Simulation summary

MgGeAs2 (No. 122) (in the CdGeAs2 lattice) was studied in r²SCAN, where its harmonic mean of the directional hole effective masses equals 0.180 mₑ.
cubic perovskite YAlO3 was studied in PBEsol, where its harmonic mean of the directional hole effective masses equals 0.741 mₑ.